Q: What does r2SCAN give for an O atom (bonded to 1 In, 1 Ga and 1 Zn at 1.85 to 2.13 Å) in amorphous InGaZnO4 of low density (5.53 g/cm³) (defect-free, quenched sample 1) (remark: such values missed their lab check; a learned potential made the glass)?
A: The oxygen-17 quadrupolar coupling C_Q is 4.62 MHz and the asymmetry parameter η of the electric field gradient tensor is 0.34.